Simulation summary

AlGaB₂N₄ (space group P1), P1 order with 54% unlike pairs | GGA-PBEsol | mass density 4.281 g/cc | average nearest-neighbor distance 1.622 Å | unit-cell edge length a 5.327 Å | length of lattice vector b 5.648 Å | lattice parameter c 5.739 Å
strontium oxide (space group P6₃/mmc) | GGA-PBEsol | mass density 5.167 g/cc | average nearest-neighbor distance 2.556 Å | unit-cell edge length a 3.531 Å | lattice parameter c 6.168 Å | mean distance d_avg of the 6 nearest atoms from the Sr site 2.556 Å [experiment: SrO (Fm-3m): density 5.009 g/cm³ (298 K)]
SnBaAg₂S₄ (space group C2/m) | r²SCAN | mass density 5.276 g/cc | average nearest-neighbor distance 2.682 Å | unit-cell edge length a 12.42 Å | length of lattice vector b 3.974 Å | lattice parameter c 7.740 Å | interaxial angle β in the conventional cell 98.50 deg [experiment: SnBaAg2S4 (orthorhombic, I222): density 4.99 g/cm³ (single crystal, X-ray density)]
CdAu₂Pd₄Li (space group Pmmm) | LDA | mass density 12.99 g/cc | average nearest-neighbor distance 2.716 Å | unit-cell edge length a 2.839 Å | length of lattice vector b 5.603 Å | lattice parameter c 7.548 Å | mean distance d_avg of the 12 nearest atoms from the Pd site 2.771 Å
ordered Ga₀.₂₅Al₀.₇₅Sb (space group Pmm2), at 4 GPa | GGA-PBEsol | mass density 5.971 g/cc | average nearest-neighbor distance 2.761 Å | shortest Al nearest-neighbour distance 2.761 Å | maximum first-shell Al–neighbour separation r_max 2.908 Å | relative volume change -20.37 %
CsW2N6 (space group Fd-3m) | GGA-PBE | mass density 6.257 g/cc | average nearest-neighbor distance 2.148 Å | unit-cell edge length a 10.75 Å | mean distance d_avg of the 2 nearest atoms from the N site 1.985 Å
In3Na5O4 (space group Cm) | GGA-PBEsol | mass density 3.504 g/cc | average nearest-neighbor distance 2.110 Å | unit-cell edge length a 6.863 Å | length of lattice vector b 6.750 Å | lattice parameter c 10.71 Å | interaxial angle β in the conventional cell 91.63 deg
Pb₂Ru (space group P4₂/mnm) | GGA-PBEsol | mass density 11.17 g/cc | average nearest-neighbor distance 2.659 Å | unit-cell edge length a 6.738 Å | lattice parameter c 3.375 Å | mean distance d_avg of the 6 nearest atoms from the Pb site 3.099 Å
Ba2Au2CS (space group P-6m2) | r²SCAN | mass density 8.262 g/cc | average nearest-neighbor distance 2.714 Å | unit-cell edge length a 4.309 Å | lattice parameter c 8.907 Å | mean distance d_avg of the 3 nearest atoms from the Au site 2.488 Å
Ga₂AlP₃ (space group I-4m2) | GGA-PBEsol | mass density 3.551 g/cc | average nearest-neighbor distance 2.358 Å | unit-cell edge length a 3.853 Å | lattice parameter c 16.34 Å | mean distance d_avg of the 4 nearest atoms from the Al site 2.362 Å
SnZr₂HfO₈ (space group Pmm2) | GGA-PBEsol | mass density 7.538 g/cc | average nearest-neighbor distance 2.055 Å | unit-cell edge length a 3.572 Å | length of lattice vector b 3.577 Å | lattice parameter c 10.48 Å | mean distance d_avg of the 4 nearest atoms from the Sn site 2.060 Å
VSi (space group Fm-3m) | LDA | mass density 4.748 g/cc | average nearest-neighbor distance 2.400 Å | unit-cell edge length a 4.799 Å | mean distance d_avg of the 6 nearest atoms from the Si site 2.400 Å